Simulation summary

Crystal & Space group & Case & Theory & Result \\
\hline
tetragonal Ni$_7$Al & #139 & (100) facet, film 8.7 angstroms in thickness & PBEsol & DOS near E$_F$ (about ±0.2 eV) 1.443 states/eV per atom; spin polarisation in the vicinity of the Fermi level -67.42 %; maximum spin magnetic moment on a single atom 0.662 Bohr magnetons \\
orthorhombic ZrTa$_2$C & #65 & (100) facet, film 7.2 angstroms in thickness & r2SCAN+rVV10 & DOS near E$_F$ (about ±0.2 eV) 0.873 states/eV per atom \\